Calculated properties

| crystal | symmetry | case | method | result |
|---|---|---|---|---|
| La2YSc | Cm | neutral Y vacancy, 36-atom cell | DFT (PBEsol) | average outward movement of the atoms coordinating the defect site -0.024 Å; largest host-atom relaxation distance 0.105 Å |
| ZnAuRbS2 | Cmme | neutral Au-on-S antisite, 30-atom cell, μ_i = μ_i(pure element) | PET-MAD-S 1.6 (machine-learned potential) | defect formation energy 2.71 eV |